DFT results

compound & space group & system & functional & surface energy [J/m2] \\
\hline
D019 MoRh3 & P63/mmc & (10-11) surface, ending in MoRh over 2 Rh & r²SCAN & 2.94 \\
hexagonal Hf2 In1 N1 & P6$_{3}$/mmc, hexagonal & (10$\bar{1}$1) surface, top layer a half-occupied layer of N, then In & r²SCAN & 1.60 \\
PrNi4Cd & F-43m & (100) surface, ending in half a plane of Cd over 2 Ni & r²SCAN & 1.61 \\
orthorhombic Al4 O1 Si6 Sr10 & Immm, orthorhombic & (100) surface, top layer Al4 O1 Si6 Sr10, then Al4 O1 Si6 Sr10 & r²SCAN & 0.89 \\
rhombohedral Ba1 Nb2 O11 V2 & R$\bar{3}$m, rhombohedral & (01$\bar{1}$2) surface, top layer a half-occupied layer of O, then O & r²SCAN & 0.91 \\
beta′-AgZn & Pm$\bar{3}$m, cubic & (110) surface, top layer AgZn, then AgZn & r²SCAN & 0.99 \\
triclinic Al4 Ba3 O9 & P$\bar{1}$, triclinic & (001) surface, top layer AlO, then 2 O & r²SCAN & 1.01 \\
tetragonal La1 Se2 & P4/nmm, tetragonal & (100) surface, top layer La1 Se2, then La1 Se2 & r2SCAN+rVV10 & 0.98 \\
pyroxene-type BiGaO$_{3}$ & - & (001) surface, top layer a half-occupied layer of O, then Ga & r²SCAN & 0.66 \\
orthorhombic Bi1 Ni1 & Cmcm, orthorhombic & (001) surface, top layer Bi1 Ni1, then Bi1 Ni1 & r²SCAN & 0.78 \\
rhombohedral C2 Nb1 Zr1 & R$\bar{3}$m, rhombohedral & (10$\bar{1}$4) surface, top layer C2 Nb1 Zr1, then C2 Nb1 Zr1 & r²SCAN & 1.58 \\
hexagonal Ag1 Si1 Y1 & P$\bar{6}$2m, hexagonal & (10$\bar{1}$0) surface, top layer a half-occupied layer of Ag1 Si1 Y1, then Ag & r²SCAN & 1.49 \\